compound  system  method  remark  result
amorphous InZnO_x (In/Zn = 1/2)  Zn atom (neighbours O at 1.92, 1.97, 2.20 and 2.48 Å; H at 1.66 Å; nearest metal Zn at 2.75 Å; 1.66 Å from the defect) at an O vacancy holding one H (charge +1; as H on metal; the missing O was bonded to 5 Zn; nearest metals Zn at 1.9 Å, Zn at 2.0 Å, Zn at 2.1 Å, Zn at 2.4 Å and Zn at 2.5 Å)  HSE06 on r²SCAN geometries  such values missed their lab check; a learned potential made the glass  quadrupole coupling C_Q of ⁶⁷Zn 29.6 MHz; field-gradient asymmetry η 0.45
amorphous InZnO_x (In/Zn = 5/1)  Zn atom (bonded to 4 O; 3.81 Å from the defect) at an O vacancy (charge +2; the missing O was bonded to 3 In; nearest metals In at 2.3 Å, In at 2.5 Å, In at 3.0 Å, In at 3.6 Å and In at 3.7 Å)  HSE06 on r²SCAN geometries  such values missed their lab check; a learned potential made the glass; includes a lasting rearrangement of the glass  quadrupole coupling C_Q of ⁶⁷Zn -27.2 MHz
amorphous GaZnO_x (Ga/Zn = 2/1)  Zn atom (with a share of the trapped electrons; neighbours O at 1.99, 2.00 and 2.06 Å; nearest metal Ga at 2.56 Å; 4.32 Å from the defect) at interstitial H (charge -1; as a hydroxyl; nearest metals Ga at 2.4 Å, Ga at 2.4 Å, Ga at 2.7 Å, Zn at 2.8 Å and Ga at 3.1 Å)  r²SCAN  such values missed their lab check; a learned potential made the glass; metals trap two of the electrons; includes a lasting rearrangement of the glass; the sign means little, as η is near 1  quadrupole coupling C_Q of ⁶⁷Zn -12.3 MHz; field-gradient asymmetry η 0.96
In-Ga-Zn oxide (amorphous, 1:3:6 metal atomic ratio)  Zn atom (bonded to 3 O at 1.85 to 1.89 Å), quenched, defect-free, sample ID 5  r²SCAN  such values missed their lab check; a learned potential made the glass  quadrupole coupling C_Q of ⁶⁷Zn 60.7 MHz; field-gradient asymmetry η 0.06
amorphous In-Ga-Zn oxide (In:Ga:Zn = 3:2:1)  Zn atom (bonded to 4 O; 3.38 Å from the defect) at interstitial H (charge -1; as H on metal; nearest metals Zn at 1.7 Å, In at 2.0 Å, Ga at 3.0 Å, In at 3.3 Å and Zn at 3.4 Å)  LAK on r²SCAN geometries  such values missed their lab check; a learned potential made the glass; usually not the lowest form at this charge; includes a lasting rearrangement of the glass  quadrupole coupling C_Q of ⁶⁷Zn 15.1 MHz
amorphous GaZnO_x (Ga/Zn = 1/5)  Zn atom (bonded to 3 O; to 4 O without the defect; 3.44 Å from the defect) at interstitial H (charge -1; as H on metal; nearest metals Zn at 1.7 Å, Zn at 1.7 Å, Ga at 2.9 Å, Zn at 3.2 Å and Zn at 3.2 Å)  HSE06 on r²SCAN geometries  such values missed their lab check; a learned potential made the glass; usually not the lowest form at this charge  quadrupole coupling C_Q of ⁶⁷Zn 48.0 MHz
In-Ga-Zn oxide (amorphous, 1:2:1 metal atomic ratio)  Zn atom (bonded to 3 O at 1.84 to 1.96 Å), quenched, defect-free, sample ID 8  HSE06 on r²SCAN geometries  such values missed their lab check; a learned potential made the glass  quadrupole coupling C_Q of ⁶⁷Zn 54.6 MHz
In-Ga-Zn oxide (amorphous, 1:1:4 metal atomic ratio)  Zn atom (bonded to 4 O; 2.94 Å from the defect) at interstitial H (charge -1; as a hydroxyl; nearest metals Zn at 2.3 Å, Zn at 2.7 Å, Zn at 2.7 Å, Ga at 2.8 Å and In at 2.8 Å)  r²SCAN  such values missed their lab check; a learned potential made the glass; metals trap two of the electrons, and in HSE06 such forms are almost never as stable as charge +1; includes a lasting rearrangement of the glass  quadrupole coupling C_Q of ⁶⁷Zn -12.8 MHz; field-gradient asymmetry η 0.71
In-Ga-Zn oxide (amorphous, 3:1:2 metal atomic ratio)  Zn atom (bonded to 4 O; 3.67 Å from the defect) at an O vacancy with one H 4.4 Å away (charge -1; as H on metal; the missing O was bonded to 3 In; the metals nearest to the vacant site are In at 1.5 Å, In at 2.2 Å, Ga at 2.5 Å, In at 2.7 Å and In at 3.5 Å)  LAK on r²SCAN geometries  such values missed their lab check; a learned potential made the glass; it may ionize in a larger cell; metals trap two of the electrons, and in HSE06 such forms are almost never as stable as charge +1; includes a lasting rearrangement of the glass  quadrupole coupling C_Q of ⁶⁷Zn -12.7 MHz
amorphous Ga-Zn oxide (Ga:Zn = 1:1)  Zn atom (bonded to 4 O at 1.91 to 2.08 Å) (the lower in coupling of 2 such), defect-free, quenched sample 8  r²SCAN  such values missed their lab check; a learned potential made the glass  quadrupole coupling C_Q of ⁶⁷Zn -21.0 MHz; field-gradient asymmetry η 0.78
amorphous In-Zn oxide (In:Zn = 2:1)  Zn atom (bonded to 4 O; 3.71 Å from the defect) at an O vacancy (charge +2; the missing O was bonded to 3 In and 1 Zn; nearest metals In at 2.3 Å, Zn at 2.4 Å, In at 2.7 Å, In at 2.8 Å and In at 3.0 Å)  r²SCAN  such values missed their lab check; a learned potential made the glass; includes a lasting rearrangement of the glass  quadrupole coupling C_Q of ⁶⁷Zn 20.6 MHz; field-gradient asymmetry η 0.45
In-Ga-Zn oxide (amorphous, 2:1:3 metal atomic ratio)  Zn atom (bonded to 4 O; 2.51 Å from the defect) at interstitial H (charge -1; as H on metal; nearest metals In at 1.8 Å, Ga at 1.9 Å, Zn at 2.5 Å, Zn at 3.2 Å and In at 3.3 Å)  HSE06 on r²SCAN geometries  such values missed their lab check; a learned potential made the glass; usually not the lowest form at this charge; includes a lasting rearrangement of the glass  quadrupole coupling C_Q of ⁶⁷Zn 22.9 MHz